First-principles data

With PBE0-D3(BJ) on r2SCAN+rVV10 geometries, we obtain for one NO molecule in borophosphosilicate glass (BPSG) with 3 B and 2 P atoms per 14 Si atoms (Si28B6P4O75 cell) (at one cell's bottleneck, in a ring of 7 Si, 1 B, 3 P and 11 O atoms, centred 2.27 Å from the nearest atom of the undisturbed glass, closest contact O to O 2.57 Å) (remark: not checked against measurements; the glass is a bond-switching model; the search can miss sites where the gas takes an electron or reacts) a barrier to permeation (highest point of the easiest path through the glass, relative to the free gas) of 0.40 eV and a barrier to diffusion (highest point of the easiest path through the glass, relative to the lowest site) of 0.66 eV.
Calculations on one Xe atom in amorphous Si40O40N18C10H14 cell representing SiOCN with 11 at.% H (at one cell's bottleneck, in a ring of 9 Si, 2 C, 4 N and 3 O atoms, centred 1.67 Å from the nearest atom of the undisturbed glass, closest contact Xe to H 2.48 Å) with r2SCAN+rVV10 (remark: not checked against measurements; the glass is a bond-switching model) yield a barrier to permeation (highest point of the easiest path through the glass, relative to the free gas) of 2.58 eV, a barrier to diffusion (highest point of the easiest path through the glass, relative to the lowest site) of 2.99 eV and a zero-point correction to the barrier to permeation of 0.02 eV.
Calculations on one CO2 molecule in SiO2 in the amorphous state with rev-vdW-DF2 on r2SCAN+rVV10 geometries (remark: not checked against measurements; a learned potential made the glass) yield a barrier to permeation (highest point of the easiest path through the glass, relative to the free gas, median over 5 cells) of 0.77 eV and a barrier to diffusion (highest point of the easiest path through the glass, relative to the lowest site, median over 5 cells) of 1.14 eV.
Calculations on one HF molecule in organosilicate glass (SiCOH) with one methyl group to each Si (modelled as Si22C22O33H66) (at one cell's bottleneck, centred 1.89 Å from the nearest atom of the undisturbed glass, closest contact H to H 2.02 Å) with PBE0-D3(BJ) on r2SCAN+rVV10 geometries (remark: not checked against measurements; the glass is a bond-switching model; a lower path may be missing; the top is approximate, as no saddle converged) yield a barrier to permeation (highest point of the easiest path through the glass, relative to the free gas) of -0.10 eV and a barrier to diffusion (highest point of the easiest path through the glass, relative to the lowest site) of 0.39 eV.
Calculations on one NO molecule in hydrogenated amorphous silicon-carbon alloy (a-SiC:H) with 42 at.% H (model composition Si40C44H60) with r2SCAN on r2SCAN+rVV10 geometries (remark: not checked against measurements; the glass is a bond-switching model; the search can miss sites where the gas takes an electron or reacts; for the intact gas, which may also react with the glass; in some cells the gas is partly an ion, which semilocal DFT favours, or the barrier is only a lower bound for its path, or a lower path may be missing, or what the saddle joins is unconfirmed, or the top is approximate, as no saddle converged) yield a barrier to permeation (highest point of the easiest path through the glass, relative to the free gas, median over 5 cells) of 1.54 eV and a barrier to diffusion (highest point of the easiest path through the glass, relative to the lowest site, median over 5 cells) of 1.51 eV.
Calculations on one Ne atom in non-crystalline SiO2 with 1 mol of OH per 6 mol of Si (simulation cell Si36O75H6) (at one cell's bottleneck, in a ring of 7 Si and 7 O atoms, centred 2.15 Å from the nearest atom of the undisturbed glass, closest contact Ne to O 2.52 Å) with r2SCAN+rVV10 (remark: not checked against measurements; the glass is a bond-switching model) yield a barrier to permeation (highest point of the easiest path through the glass, relative to the free gas) of 0.20 eV, a barrier to diffusion (highest point of the easiest path through the glass, relative to the lowest site) of 0.36 eV and a zero-point correction to the barrier to permeation of 0.02 eV.
With r2SCAN on r2SCAN+rVV10 geometries, we obtain for one HF molecule in hydrogenated amorphous silicon carbonitride (SiCN:H) with 39% H (modelled as Si36N22C28H54) (remark: not checked against measurements; the glass is a bond-switching model; for the intact gas, which may also react with the glass; in some cells a lower path may be missing, or the barrier is only a lower bound for its path, or the top is approximate, as no saddle converged, or what the saddle joins is unconfirmed) a barrier to permeation (highest point of the easiest path through the glass, relative to the free gas, median over 5 cells) of -0.04 eV and a barrier to diffusion (highest point of the easiest path through the glass, relative to the lowest site, median over 5 cells) of 0.62 eV.
With r2SCAN+rVV10, we obtain for one CH4 molecule in hydrogen-containing amorphous carbon (36 at.% H, cell formula C96H54) (at one cell's bottleneck, in a ring of 17 C atoms, centred 1.57 Å from the nearest atom of the undisturbed glass, closest contact H to H 1.51 Å) (remark: not checked against measurements; the glass is a bond-switching model; a lower path may be missing) a barrier to permeation (highest point of the easiest path through the glass, relative to the free gas) of 2.87 eV, a barrier to diffusion (highest point of the easiest path through the glass, relative to the lowest site) of 2.88 eV and a zero-point correction to the barrier to permeation of 0.17 eV.
With PBE0-D3(BJ) on r2SCAN+rVV10 geometries, we obtain for one Ar atom in hydrogenated amorphous silicon carbonitride (a-SiCN:H, 21 at.% H, Si46N32C26H28 cell) (at one cell's bottleneck, in a ring of 9 Si, 4 C and 5 N atoms, centred 1.34 Å from the nearest atom of the undisturbed glass, closest contact Ar to H 2.05 Å) (remark: not checked against measurements; the glass is a bond-switching model) a barrier to permeation (highest point of the easiest path through the glass, relative to the free gas) of 2.52 eV and a barrier to diffusion (highest point of the easiest path through the glass, relative to the lowest site) of 2.41 eV.
With PBE0-D3(BJ) on r2SCAN+rVV10 geometries, we obtain for one He atom in bridged organosilica glass (SiCOH) with 25% CH2 and 75% O bridges (simulated as Si32C16O48H32) (at one cell's bottleneck, centred 1.88 Å from the nearest atom of the undisturbed glass, closest contact He to H 2.03 Å) (remark: not checked against measurements; the glass is a bond-switching model) a barrier to permeation (highest point of the easiest path through the glass, relative to the free gas) of 0.05 eV and a barrier to diffusion (highest point of the easiest path through the glass, relative to the lowest site) of 0.08 eV.
Calculations on one H2 molecule in InGaZnO4 in the amorphous state (at one cell's bottleneck, centred 1.51 Å from the nearest atom of the undisturbed glass, closest contact H to O 1.86 Å) with rev-vdW-DF2 on r2SCAN+rVV10 geometries (remark: not checked against measurements; a learned potential made the glass; bonds of the glass change; for the intact gas, which may also react with the glass; the gas reacts beyond the saddle) yield a barrier to permeation (highest point of the easiest path through the glass, relative to the free gas) of 1.79 eV and a barrier to diffusion (highest point of the easiest path through the glass, relative to the lowest site) of 1.65 eV.
With PBE0-D3(BJ) on r2SCAN+rVV10 geometries, we obtain for one H2O molecule in amorphous silicon oxycarbide with 9% C and no H (modelled as Si42C10O64) (at one cell's bottleneck, in a ring of 7 Si, 2 C and 5 O atoms, centred 1.54 Å from the nearest atom of the undisturbed glass, closest contact H to O 1.69 Å) (remark: not checked against measurements; the glass is a bond-switching model; for the intact gas, which may also react with the glass) a barrier to permeation (highest point of the easiest path through the glass, relative to the free gas) of 0.82 eV and a barrier to diffusion (highest point of the easiest path through the glass, relative to the lowest site) of 1.32 eV.
Calculations on one CO molecule in amorphous Si28B24N54C8H10 cell representing SiBCN with 8 at.% H (at one cell's bottleneck, in a ring of 3 Si, 4 B, 1 C and 6 N atoms, centred 1.56 Å from the nearest atom of the undisturbed glass, closest contact O to H 1.86 Å) with PBE0-D3(BJ) on r2SCAN+rVV10 geometries (remark: not checked against measurements; the glass is a bond-switching model; for the intact gas, which may also react with the glass) yield a barrier to permeation (highest point of the easiest path through the glass, relative to the free gas) of 1.64 eV and a barrier to diffusion (highest point of the easiest path through the glass, relative to the lowest site) of 2.06 eV.
Calculations on one NH3 molecule in a-Si:H (10% H, H12Si108 cell) (at one cell's bottleneck, centred 1.01 Å from the nearest atom of the undisturbed glass, closest contact N to Si 1.89 Å) with r2SCAN+rVV10 (remark: not checked against measurements; a learned potential made the glass; bonds of the glass change; for the intact gas, which may also react with the glass; the gas only turns or shifts at the saddle; the barrier is only a lower bound for its path; a lower path may be missing; the top is approximate, as no saddle converged) yield a barrier to permeation (highest point of the easiest path through the glass, relative to the free gas) of 4.15 eV, a barrier to diffusion (highest point of the easiest path through the glass, relative to the lowest site) of 5.31 eV and a zero-point correction to the barrier to permeation of 0.09 eV.
With rev-vdW-DF2 on r2SCAN+rVV10 geometries, we obtain for one Ar atom in Al2SiO5 in the amorphous state (at one cell's bottleneck, in a ring of 5 Al and 5 O atoms, centred 1.04 Å from the nearest atom of the undisturbed glass, closest contact Ar to O 2.46 Å) (remark: not checked against measurements; a learned potential made the glass; bonds of the glass change) a barrier to permeation (highest point of the easiest path through the glass, relative to the free gas) of 4.26 eV and a barrier to diffusion (highest point of the easiest path through the glass, relative to the lowest site) of 3.45 eV.
With rev-vdW-DF2 on r2SCAN+rVV10 geometries, we obtain for one HF molecule in porous organosilicate glass (SiCOH) with two methyl groups to three Si (modelled as Si27C18O45H54) (at one cell's bottleneck, centred 2.56 Å from the nearest atom of the undisturbed glass, closest contact H to H 1.92 Å) (remark: not checked against measurements; the glass is a bond-switching model; a lower path may be missing) a barrier to permeation (highest point of the easiest path through the glass, relative to the free gas) of -0.17 eV and a barrier to diffusion (highest point of the easiest path through the glass, relative to the lowest site) of 0.36 eV.